Within HSE, the gallium–nitrogen complex (GaAs–NAs) in gallium arsenide (charge -1, spin 1/2, about C1 symmetry, nucleus: As with 4 Ga at 2.45 to 2.50 Å, 4.0 Å from the atom with the most spin) (remark: the isotropic part lacks core polarization; in a test radical the isotropic part was over 25% off the all-electron value) is found to have a principal HFCC A(⁷⁵As), smallest in magnitude of 39.4 MHz, a ⁷⁵As principal hyperfine coupling constant of intermediate magnitude of 41.1 MHz and a principal HFCC A(⁷⁵As), greatest in magnitude of 95.7 MHz.